diamond cubic Si [Fd-3m], Ge on Si's site next to Zn on Si's site, charge -1, spin 1/2, about Cs symmetry, nucleus: Si with 4 Si at 2.35 to 2.36 Å, 3.81 Å from the atom with the most spin
functional: PBEsol on HSE06 geometries
remark: sensitive to the k-mesh
atomic spin population (Voronoi partitioning): 0.029 electrons